Simulation summary

Formula & Symmetry & Case & Method & Remark & Minimum stable charge state [e] \\
\hline
Ge4SeS3 & P-1 & interstitial Mg, chemically ordered alloy & r²SCAN+rVV10 with HSE06 band edges & a further charge may be stable; a lower state may be missing; the guest may have taken a host atom's site & 0.00 \\
rhombohedral barium titanate & - & Ru-for-Ba substitution & HSE06 & a further charge may be stable; the carriers may be the host's own; a charge may not be stable & -3 \\
CaF2 & Fm-3m & interstitial Co & r²SCAN with HSE06 band edges & a lower state may be missing; a further charge may be stable & -2 \\
Al7ScN8 & Cm & interstitial Ar, chemically ordered alloy & r²SCAN with HSE06 band edges & the carriers may be the host's own; a lower state may be missing; a further charge may be stable & 0.00 \\
rhombohedral molybdenum disulfide & - & Pd-for-Mo substitution & r²SCAN+rVV10 with HSE06 band edges & a charge may not be stable; a lower state may be missing & -2 \\
GeSi3 & P-4m2 & Be on Ge's site, an ordered alloy & DD-RSH-CAM & a charge may not be stable; a further charge may be stable; this method missed its lab check & -2 \\
MgZnSe2 & P-4m2 & Cr on Zn's site, an ordered alloy & r²SCAN+rVV10 with HSE06 band edges & this method missed its lab check & -1 \\
Al4Sb3As & P-43m & Nb-for-Al substitution, chemically ordered alloy & DD-RSH-CAM & a charge may not be stable & -1 \\
hexagonal lanthanum oxide & P-3m1 & Ag-for-La substitution & r²SCAN with HSE06 band edges & a further charge may be stable; a lower state may be missing & -4 \\
zircon (ZrSiO4) & - & vanadium-for-Si substitution & DD-RSH-CAM & the carriers may be the host's own; a charge may not be stable; this method missed its lab check & -3 \\
t-tellurium & - & interstitial H & DD-RSH-CAM & this method missed its lab check & 0.00 \\
AlIn3As4 & P-43m & Bi-for-In substitution, chemically ordered alloy & r²SCAN+rVV10 with HSE06 band edges & - & 0.00 \\